Simulation summary

TiRhCuSn (space group F-43m) by RPA@r2SCAN -> formation energy -0.52 eV/atom
AlSiTaO6 (space group P42nm) by TM (remark: doubtful: it includes the strain energy of another functional's geometry) -> formation energy -2.89 eV/atom